Simulation summary

According to HISS, V_OH defect (one H inside an O vacancy) in a-In-Ga-Sn-O with In:Ga:Sn = 1:1:1 (mean over sites) (remark: a learned potential made the glass; not checked against measurements; leaves out levels buried in the valence band, so may be too shallow; some of its traps are shallow in r2SCAN, and may ionise in a larger cell) has a filled Kohn-Sham defect level relative to the conduction band minimum (charge -1) of -1.29 eV.
According to HSE06 hybrid DFT, hydrogen interstitial (H_i) in amorphous In-Ge oxide with In:Ge = 5:1 (mean over sites) (remark: a learned potential made the glass; not checked against measurements; leaves out levels buried in the valence band, so may be too shallow; some of its traps are shallow in r2SCAN, and may ionise in a larger cell) has a filled Kohn-Sham defect level relative to the conduction band minimum (charge -1, as a hydroxyl beside two trapped electrons) of -0.97 eV.
At the HSE06 hybrid DFT level, oxygen vacancy in amorphous In–Si–O (In:Si = 14:1) (mean over 11 sites with 4 In around the O site) (remark: a learned potential made the glass; probably too shallow; leaves out levels buried in the valence band; some of its traps are shallow in r2SCAN, and may ionise in a larger cell) shows a filled Kohn-Sham defect level relative to the conduction band minimum (charge 0) of -0.62 eV.